HfTiGe2Se8 (space group I-4) / hybrid DFT (HSE06) (remark: doubtful: it includes the strain energy of another functional's geometry) / energy of mixing from HfGeSe4 and TiGeSe4 in the I41/a structure 4.643 meV/atom